Simulation summary

formula; space group; functional; remark; relative energy E_rel (reference: P3m1 structure) [meV/atom]
monoclinic ZrSSe; P2_1/m, no. 11; r²SCAN+D3(BJ); -; 1.88
PdTeSe; Pmn21; PET-MAD-S 1.6 (machine-learned potential); -; 48.71
rhombohedral ordered MgSe0.5Te0.5; R3m, no. 160; LAK; -; 1.50
tetragonal ZnHfN2; I4_1/amd, no. 141; rSCAN; doubtful: it includes the strain energy of another functional's geometry; 67.51
rhombohedral ordered ZnSe0.5Te0.5; R3m, no. 160; Stillinger-Weber (force field); -; 0.00
Zn2SSe; R3m; PET-OMat-S+D3(BJ) (machine-learned potential); -; -3.07